{"compound": "a-Si:H with C_H = 10 at.% (simulation cell: H12Si108)", "system": "one N2 molecule, site of lowest insertion energy in one supercell, nearest atom of the unperturbed glass 2.77 Å from its center, tightest contact N–Si 2.77 Å", "method": "r²SCAN+rVV10", "remark": "not checked against measurements; a learned potential made the glass; for the intact gas, which may also react with the glass", "dissolution energy (referenced to the free gas, negative if favorable) [eV]": 0.43, "ZPE correction to the solution energy [eV]": 0.04}
{"compound": "the aqueous cleavage of the Ge-Ge bond of GeH2(GeH3)-GeH3 (a cluster model of germanium) by water", "system": "3 further explicit waters, in pure water, an alternative to the lowest path found, direct path with no adduct", "method": "ωB97M-V/SMD//B3LYP-D4", "remark": "this method missed its lab check; the vibrations don't confirm a saddle; ωB97M-V's barriers for Ge and SiGe are far above those from measured etch rates", "ΔG‡ at 25 °C (maximum rise in G from the reactants or any prior minimum) [kJ/mol]": 176.1}
{"compound": "dried a-SiO2 substrate with strained Si exposed at the surface and free OH at 1.4 groups/nm²", "system": "SiHCl3 adsorbed, 1.45 nm² periodic slab model", "method": "transition-state theory on optB88-vdW//r²SCAN+rVV10", "remark": "not checked against measurements; one patch of a glass that a learned potential made; the slab has a lower form", "Arrhenius Ea for molecular desorption at 250 °C [eV]": 0.62, "lg(k_des/s⁻¹), molecular desorption, T = 150 °C": 8.5, "lg(k_des/s⁻¹), molecular desorption, T = 250 °C": 10.0, "lg(k_des/s⁻¹), molecular desorption, T = 350 °C": 10.9, "lg(k_des/s⁻¹), molecular desorption, T = 450 °C": 11.6}
{"compound": "(001)-cut slab of alpha-PbO2-type GeO2 (Pbcn) with 2 cationic layers and vacuum on both sides", "system": "hkl relative to a 4.3 Å × 5.3 Å × 4.8 Å cell, unpassivated", "method": "HSE06 on r²SCAN+rVV10 geometries", "remark": "not checked against measurements; the film left that phase as it relaxed, and what it became depends on the search", "surface excess energy per unit area relative to the parent crystal, averaged over both sides [J/m²]": 0.740, "formation energy from the bulk rutile polymorph (P42/mnm) [meV per cation]": 643.8, "unsigned vacuum potential jump ΔV_vac between opposite faces [eV]": 0.00}
{"compound": "Au grain boundary diffusion along the Σ9 (221)[1-10] symmetric tilt boundary in fcc Cu", "method": "DFT (PBEsol)", "remark": "the same calculation in r2SCAN missed its lab check", "energy of the segregated solute minus that at its most stable site in bulk Cu [eV]": -0.22}
{"compound": "beta-gallium oxide", "space_group": "#12", "system": "beryllium replacing gallium, tetrahedrally coordinated Ga site, charge state -1, free-carrier scattering neglected, defect concentration 1 × 10²⁰ cm⁻³, directionally averaged", "method": "HSE06 (partly with r²SCAN force constants) + T-matrix and Boltzmann transport", "remark": "the same calculation in r2SCAN missed its lab check on dopants that give free carriers; the defect's scattering is probably a little low; the change in the bonds probably reaches beyond the atoms calculated", "phonon thermal conductivity kph at 300 K for a Casimir length of 20 nm [W/mK]": 5.19, "phonon thermal conductivity kph at 300 K for a Casimir length of 100 nm [W/mK]": 8.24, "phonon thermal conductivity kph at 300 K for a Casimir length of 1000 nm [W/mK]": 12.4}
{"compound": "gas-phase reaction Cr(CO)5(PH3) → Cr(CO)4(PH3) + CO", "method": "a collision-limit estimate on ωB97M(2)//PBE0-D3(BJ)", "remark": "not checked against measurements", "log₁₀ of the upper-bound high-pressure-limit rate coefficient in s⁻¹ at 200 °C": -2.0, "log₁₀ of the upper-bound high-pressure-limit rate coefficient in s⁻¹ at 300 °C": 1.7, "log₁₀ of the upper-bound high-pressure-limit rate coefficient in s⁻¹ at 400 °C": 4.2}
{"compound": "a-TiO2 slab with 4.1 surface OH per nm²", "system": "tricarbonyl(cycloheptatriene)molybdenum adsorbed, 1.46 nm² periodic slab model", "method": "optB88-vdW//r²SCAN+rVV10", "remark": "not checked against measurements; one patch of a glass that a learned potential made", "energy of molecular adsorption, with negative values meaning bound [eV]": -1.19}
{"compound": "amorphous GaZnO_x (Ga/Zn = 1/1)", "system": "O atom (bonded to 2 Ga and 1 Zn; 2.86 Å from the defect) at interstitial H (charge +1; as a hydroxyl; nearest metals Ga at 2.4 Å, Ga at 2.5 Å, Ga at 2.5 Å, Zn at 2.6 Å and Zn at 2.7 Å)", "method": "r2SCAN meta-GGA", "remark": "not checked against measurements; a learned potential made the glass; without the cell's charged background, about 0.2 eV higher per unit of positive charge; with the core hole its sign may differ", "ΔEB(O 1s, initial state) with respect to the pristine-film O average [eV]": 0.54, "initial-state oxygen 1s core-electron binding energy minus that of the same atom without the defect [eV]": 0.14}
{"compound": "gaseous Ru(OMe)", "system": "name: methoxoruthenium", "method": "B2GP-PLYP-D3(BJ)//ωB97X-D3(BJ)", "remark": "not checked against measurements; a ground state's spin is unsure", "EA_ad [eV]": 0.95, "anion VDE [eV]": 1.09}
{"compound": "CH3CH2CH2N(CH3)CH3 adspecies on the Al termination of CuAl2(001) (theta phase)", "method": "rev-vdW-DF2", "shortest N-Al distance (adsorbate N, surface Al) [Å]": 2.24, "largest C-C bond length inside the adsorbate [Å]": 1.53, "longest carbon-nitrogen bond length in the adsorbate [Å]": 1.50}
{"compound": "Al(Me-AMD)(C2H5)2 adsorbed on Al/Rh-terminated RhAl(110)", "system": "Me-amd: N,N'-dimethylacetamidinate", "method": "rev-vdW-DF2", "remark": "this method missed its lab check on binding energies", "harmonic Gibbs free energy of adsorption at 10 Pa and 200 °C [eV]": -0.11, "harmonic Gibbs free energy of adsorption at 10 Pa and 300 °C [eV]": 0.24, "harmonic Gibbs free energy of adsorption at 10 Pa and 400 °C [eV]": 0.59}